Computed values

| compound | case | method | remark | result |
|---|---|---|---|---|
| Pd-doped Cu(100) (one substitutional dopant, site 1.8 Å below the surface) | - | RPBE on rescaled rev-vdW-DF2 geometries | the same calculation in rev-vdW-DF2 missed its lab check on pure metals | E_sub (Pd replacing Cu, solid Pd and Cu as references) -0.37 eV; segregation energy relative to the equivalent site 5.4 Å below the surface (negative if this site is favored) 0.04 eV |
| the reaction Mo(CH2CHCH2)Cp(CO)2* → Mo(cyclo[CCHCHCHCH])(CH2CHCH2)(CO)2* + H* on Mo(321) | - | harmonic transition-state theory on RPBE//rev-vdW-DF2 | an adsorbate's ring lies on the surface, and has nearly left its metal | log10 of the forward rate constant in s⁻¹ at 200 °C 4.2; log10 of the forward rate constant in s⁻¹ at 300 °C 5.7; log10 of the forward rate constant in s⁻¹ at 400 °C 6.8; log10 of the reverse rate coefficient in s⁻¹ per surface site at 300 °C, for unit coverages of the reacting species -3.7 |
| the reaction Al(CH3)Cl2* → Al(CH3)Cl* + Cl* on Al/Co-terminated CoAl(110) precovered with 13.2 Al per nm² | 0.91 nm² cell | optB88-vdW//rev-vdW-DF2 | the same calculation in rev-vdW-DF2 missed its lab check on clean surfaces' barriers; the saddle has no imaginary mode on a rigid slab; a reactant or product has no intact minimum; further bonds break past the saddle | energy of the activated complex relative to the reactant in the gas phase -1.80 eV |
| monoclinic zirconium oxide | ruthenium substitutional on zirconium, charge +1, spin 3/2, about C1 symmetry, nucleus: O with 1 Ru at 1.93 Å and 2 Zr at 2.12 Å, 1.93 Å from the atom with the most spin | PBEsol on HSE06 geometries | - | isotropic hyperfine parameter a for ¹⁷O -2.43 MHz; anisotropic ¹⁷O hyperfine coupling constant b (A∥ = a + 2b) -4.21 MHz; nuclear quadrupole coupling constant of ¹⁷O -3.99 MHz; ∫(ρ↑ − ρ↓) dV over the atom's Voronoi cell 0.114 electrons |
| monoclinic gallia | pair made of a germanium substitutional on gallium and an aluminum substitutional on gallium, charge state +1, at two Ga sites coordinated by 6 O at 1.94–2.07 Å and 4 O at 1.84–1.87 Å, respectively | r²SCAN | - | q_Bader(Ga) for one atom 4.5 Å from the defect center 2.00 e |
| OH-terminated α-cristobalite SiO2(101) with 4.9 single Si-OH groups per nm² | band of the Hf-Cl stretch of Cl bonded to Hf (one mode per cell) at the reacting site after the step O-HfCl3* + H → O-HfCl2* + HCl (earlier: HfCl4 binds at O-H and loses Cl as HCl), simulation cell of 1.6 nm² | r²SCAN+rVV10 | not checked against measurements; the product may have lower forms; less sure, as it couples to atoms that were held | IR intensity per cell with the field normal to the surface 4.7 km/mol |
| CH3C(CH)CH2 on Al/Cu-terminated θ-CuAl2(101) | - | RPBE//rev-vdW-DF2 | the same calculation in rev-vdW-DF2 missed its lab check | E_f (vs. CH4(g), H2(g)) 4.70 eV |
| diamond cubic elemental silicon | pair made of an oxygen interstitial and a substitutional tellurium atom, total magnetization (μB): 0 for q = +2, 1 for q = +1 | HISS | such barriers missed their lab check, and real ones can be far lower | Marcus barrier for conduction-band electron capture by the +2 charge state 0.78 eV |